* MgGa2SnAs4 (I-42m): r2SCAN+rVV10 and r2SCAN (remark: signs depend on the cell's orientation) piezoelectric stress coefficient e14 -0.03 C/m², piezoelectric stress coefficient e36 -0.11 C/m²
* K2HAsO4·6H2O (Cc): r2SCAN (remark: signs depend on the cell's orientation) piezoelectric stress coefficient e11 0.12 C/m², piezoelectric stress coefficient e12 0.00 C/m², piezoelectric stress coefficient e13 0.09 C/m², piezoelectric stress coefficient e15 -0.03 C/m², piezoelectric stress coefficient e24 0.09 C/m², piezoelectric stress coefficient e26 0.01 C/m²
* Pb2NbO2(SeO3)2Cl (P21): r2SCAN (remark: signs depend on the cell's orientation) piezoelectric stress coefficient e34 0.04 C/m², piezoelectric stress coefficient e36 0.07 C/m²
* Cs3BiSe3 (P213): r2SCAN+rVV10 and r2SCAN (remark: signs depend on the cell's orientation) piezoelectric stress coefficient e14 0.01 C/m²